DFT results

Q: What does DFT-LDA give for substitutional Sb on the S site (Sb(S)) (site 7 of 7) in Nb2W2S7Se (P3m1) (with 14.3% antimony)?
A: The density of states N(E) averaged over approximately E_F ± 0.4 eV is 0.326 states/eV per atom.

Q: What does DFT (PBEsol) give for Fe11Si5 (Pm-3m)?
A: The density of states N(E) averaged over approximately E_F ± 0.4 eV is 0.778 states/eV per atom and the largest local magnetic moment (spin contribution) is 2.565 μB.

Q: What does DFT (PBEsol) give for substitutional Ru on the Fe site (Ru(Fe)) (site 1 of 3) in Fe3Co5Ni2 (Cm) (1 out of 9)?
A: The density of states N(E) averaged over approximately E_F ± 0.4 eV is 1.273 states/eV per atom, the spin polarization near the Fermi level is -20.50 %, the M_tot per cell is 44.37 μB and the largest local magnetic moment (spin contribution) is 2.420 μB.

Task: estimate the DFT (r2SCAN) result for neutral Ti on the Si site (Ti(Si)) (site 3 of 3) in ordered TiSi0.75Ge0.25 (P2/m) (calculated in a cell of 32 atoms).
Answer: density of states N(E) averaged over approximately E_F ± 0.4 eV 0.599 states/eV per atom

Task: estimate the DFT (r2SCAN) result for substitutional Co on the Ni site (Co(Ni)) in FeNiSe4 (C2/m) (1 out of 6).
Answer: density of states N(E) averaged over approximately E_F ± 0.4 eV 0.514 states/eV per atom, spin polarization near the Fermi level -13.30 %, M_tot per cell 13.05 μB and largest local magnetic moment (spin contribution) 2.453 μB

Task: estimate the hybrid DFT (HSE06) result for a neutral missing Al atom (v(Al)) (site 1 of 2) in NbPt12Al3 (P4/mmm) (calculated in a cell of 32 atoms).
Answer: density of states N(E) averaged over approximately E_F ± 0.4 eV 0.443 states/eV per atom

Q: What does DFT (r2SCAN) give for V7Sn (I4/mmm)?
A: The density of states N(E) averaged over approximately E_F ± 0.4 eV is 1.098 states/eV per atom.

Q: What does DFT-LDA give for TaIr (Pmma)?
A: The density of states N(E) averaged over approximately E_F ± 0.4 eV is 0.780 states/eV per atom.

Task: estimate the DFT (r2SCAN) result for neutral Sr on the Ti site (Sr(Ti)) in Sr3TaTi2O9 (P-3m1) (calculated in a cell of 45 atoms).
Answer: density of states N(E) averaged over approximately E_F ± 0.4 eV 0.146 states/eV per atom

Task: estimate the hybrid DFT (HSE06) result for a neutral missing Ti atom (v(Ti)) (site 2 of 3) in Zr3Ta2Ti3Si8 (Pm) (calculated in a cell of 32 atoms).
Answer: density of states N(E) averaged over approximately E_F ± 0.4 eV 0.327 states/eV per atom

Task: estimate the DFT (r2SCAN) result for a neutral interstitial O atom (O(i)) in HfTaNbC3 (P3m1) (calculated in a cell of 48 atoms).
Answer: density of states N(E) averaged over approximately E_F ± 0.4 eV 0.350 states/eV per atom

Task: estimate the hybrid DFT (HSE06) result for Pb substituting for Si in Sc5Si3 (P63/mcm) (1 in 12).
Answer: density of states N(E) averaged over approximately E_F ± 0.4 eV 0.444 states/eV per atom

Q: What does DFT-LDA give for neutral Mo on the Ta site (Mo(Ta)) (next to 4 Se and 2 Te) in Ta2Mo2Se7Te (Pm) (calculated in a cell of 24 atoms)?
A: The density of states N(E) averaged over approximately E_F ± 0.4 eV is 0.520 states/eV per atom.

Q: What does MGGAC give for AlB2N2P (P3m1)?
A: The density of states N(E) averaged over approximately E_F ± 0.4 eV is 0.055 states/eV per atom.

Q: What does HSEsol give for Mg4Pt5Al (P4/mmm)?
A: The density of states N(E) averaged over approximately E_F ± 0.4 eV is 0.203 states/eV per atom.

Q: What does DFT-LDA give for Sr substituting for Ba in BaMgAg2In2 (C2/m) (1 in 4)?
A: The density of states N(E) averaged over approximately E_F ± 0.4 eV is 0.485 states/eV per atom.